DFT results

We ran HSE06 on a v(Y)^× center (site 1 of 3) in Y4S3O4 (Amm2) (33-atom cell) and found that its computed widest gap in the density of states around EF is 1.622 eV, its computed energy separation between the highest filled and lowest empty states is 0.000 eV, its total spin moment per cell is 3 μB and its maximum local spin moment is 0.591 μB.

We ran PBEsol on an As(P) center (9-fold site) in magnesium cobalt phosphide MgCo6P4 (P-6m2) (1 in 12) and found that its substitution energy is 1.51 eV.